{"formula": "Sr3Pt4Al4", "sg": "I-42m", "case": "neutral Pt-on-Al antisite, 33-atom cell, from the pure elements", "xc": "r2SCAN meta-GGA", "E_f [eV]": 0.4}
{"formula": "K2Pd3Se4", "sg": "No. 70", "case": "point defect V_K[0], relative to the pure elements, supercell of 36 atoms", "xc": "r2SCAN meta-GGA", "E_f [eV]": 2.8}
{"formula": "YNi3AlB", "sg": "No. 191", "case": "point defect V_Y[0] (next to 6 Al, 12 Ni and 2 Y), relative to the pure elements, supercell of 36 atoms", "xc": "r2SCAN meta-GGA", "E_f [eV]": 1.4}
{"formula": "Mo2V2S7Te", "sg": "No. 156", "case": "point defect v_Mo[0] (6-fold site), relative to the pure elements, supercell of 36 atoms", "xc": "r2SCAN meta-GGA", "remark": "doubtful: it includes the strain energy of another functional's geometry", "E_f [eV]": 6.4}
{"formula": "Ti2Rh6B", "sg": "No. 225", "case": "point defect V_Ti[0], relative to the pure elements, supercell of 36 atoms", "xc": "DFT (PBEsol)", "remark": "doubtful", "E_f [eV]": 4.9}
{"formula": "ScHfZn2", "sg": "No. 123", "case": "point defect Sc_Zn[0], relative to the pure elements, supercell of 32 atoms", "xc": "r2SCAN meta-GGA", "E_f [eV]": 1.8}
{"formula": "Zr8C4O3", "sg": "C2/m", "case": "neutral H interstitial, 30-atom cell, from the pure elements", "xc": "r²SCAN+D3(BJ)-ATM", "E_f [eV]": -0.6}
{"formula": "Mo3S5Te", "case": "point defect V_S[0] (site 4 of 5) in a sheet, relative to the pure elements, supercell of 27 atoms", "xc": "MS0", "remark": "doubtful: it includes the strain energy of another functional's geometry", "E_f [eV]": 2.6}
{"formula": "WSSe", "sg": "Pnnm", "case": "neutral S vacancy, 24-atom cell, from the pure elements", "xc": "r²SCAN+rVV10", "remark": "doubtful: it includes the strain energy of another functional's geometry", "E_f [eV]": 3.7}
{"formula": "InGa2AlAs4", "sg": "No. 25", "case": "point defect V_As[0] (next to 2 Al and 2 In), relative to the pure elements, supercell of 32 atoms", "xc": "DFT-LDA", "remark": "doubtful: it includes the strain energy of another functional's geometry", "E_f [eV]": 3.0}
{"formula": "Ca2Ir3PdGe4", "sg": "No. 115", "case": "point defect Ge_i[0], relative to the pure elements, supercell of 30 atoms", "xc": "optPBE-vdW", "remark": "doubtful: it includes the strain energy of another functional's geometry", "E_f [eV]": 2.6}
{"formula": "SrZn2F6", "sg": "No. 12", "case": "point defect V_Zn[0], relative to the pure elements, supercell of 36 atoms", "xc": "BEEF-vdW", "remark": "doubtful: it includes the strain energy of another functional's geometry", "E_f [eV]": 7.5}
{"formula": "CdZn7SeTe7", "sg": "No. 6", "case": "point defect Zn_i[0], relative to the pure elements, supercell of 32 atoms", "xc": "DFT (PBEsol)", "E_f [eV]": 1.8}
{"formula": "MgZrCo4", "sg": "No. 216", "case": "point defect Zr_Co[0], relative to the pure elements, supercell of 24 atoms", "xc": "vdW-DF2", "remark": "doubtful: it includes the strain energy of another functional's geometry", "E_f [eV]": 1.9}
{"formula": "LaRhGa", "sg": "No. 129", "case": "point defect Rh_La[0], relative to the pure elements, supercell of 24 atoms", "xc": "DFT (PBEsol)", "E_f [eV]": 2.4}
{"formula": "NbW2AlN4", "sg": "No. 6", "case": "point defect V_N[0] (site 1 of 4), relative to the pure elements, supercell of 32 atoms", "xc": "r²SCAN+SOC", "E_f [eV]": 2.1}